RPBE//r2SCAN+rVV10 gives the reaction Hf(NMe2)* + F* + HNMe2(g) → Hf(NMe2)2* + HF(g) at the added Hf atom (originally bonded to 6 F) on HfF₄(100) with one added HfF₄ unit (1.52 nm² surface cell) (remark: not checked against measurements) a reaction energy of ligand uptake of 1.54 eV.